DFT results

formula  symmetry  theory  net magnetization [Bohr magnetons per atom]
Au2Pt2Pd  C2/m  r2SCAN  0.00
HfNbS3  C2/m  r2SCAN  0.00
ordered InSb0.2As0.4P0.4  C2  r2SCAN+rVV10  0.00
Ir7Th3Cs2Si7  Amm2  r2SCAN+rVV10  0.00
Al5BeAg5CaTe12  C2  HSEsol  0.00
GaNi2KO6  P-31m  r2SCAN+U  0.00
ordered IrAsTe0.375Se0.625  P1  r2SCAN+rVV10  0.00
Zn10La14O31  Pm  r2SCAN+U  0.00